Within DFT (LDA), AlBeRe3Si4 (space group #1) is found to have a depth of absorption at 30.4 nm by TDDFT of 76.7 nm, a depth of absorption at 58.4 nm by TDDFT of 10.9 nm, a reflectance at 30.4 nm by TDDFT of 0.32 % and a reflectance at 58.4 nm by TDDFT of 43.2 %. Within DFT (LDA), PbCl2-type ThS2 is found to have a depth of absorption at 30.4 nm by TDDFT of 37.8 nm, a depth of absorption at 58.4 nm by TDDFT of 10.6 nm, a reflectance at 30.4 nm by TDDFT of 1.06 %, a reflectance at 58.4 nm by TDDFT of 9.1 % and a depth of absorption at 30.4 nm over that at 58.4 nm of 3.5. SbCl3 (space group #176) was studied in DFT (LDA), where its depth of absorption at 30.4 nm by TDDFT equals 147.4 nm, its depth of absorption at 58.4 nm by TDDFT equals 13.7 nm, its reflectance at 30.4 nm by TDDFT equals 0.22 %, its reflectance at 58.4 nm by TDDFT equals 7.1 % and its depth of absorption at 30.4 nm over that at 58.4 nm equals 10.7. Within DFT (LDA), Si2B3P3 (space group #160) is found to have a depth of absorption at 30.4 nm by TDDFT of 127.2 nm, a depth of absorption at 58.4 nm by TDDFT of 18.8 nm, a reflectance at 30.4 nm by TDDFT of 0.41 %, a reflectance at 58.4 nm by TDDFT of 23.2 % and a depth of absorption at 30.4 nm over that at 58.4 nm of 6.8. PaCl4 (space group #141) was studied in DFT (LDA), where its depth of absorption at 30.4 nm by TDDFT equals 58.7 nm, its depth of absorption at 58.4 nm by TDDFT equals 9.4 nm, its reflectance at 30.4 nm by TDDFT equals 0.62 %, its reflectance at 58.4 nm by TDDFT equals 9.3 % and its depth of absorption at 30.4 nm over that at 58.4 nm equals 6.2. Within DFT (LDA), Tc3BeAlSi4 (space group Imm2) is found to have a depth of absorption at 30.4 nm by TDDFT of 29.5 nm, a depth of absorption at 58.4 nm by TDDFT of 13.4 nm, a reflectance at 30.4 nm by TDDFT of 0.23 % and a reflectance at 58.4 nm by TDDFT of 34.2 %. Rh5Ca2B4 (space group #69) was studied in DFT (LDA), where its depth of absorption at 30.4 nm by TDDFT equals 13.3 nm, its depth of absorption at 58.4 nm by TDDFT equals 7.9 nm, its reflectance at 30.4 nm by TDDFT equals 1.78 % and its reflectance at 58.4 nm by TDDFT equals 11.0 %. Mo2Os7C (space group P-6m2) was studied in DFT-r2SCAN, where its depth of absorption at 30.4 nm by TDDFT equals 15.1 nm, its depth of absorption at 58.4 nm by TDDFT equals 3.8 nm, its reflectance at 30.4 nm by TDDFT equals 1.39 % and its reflectance at 58.4 nm by TDDFT equals 41.6 %.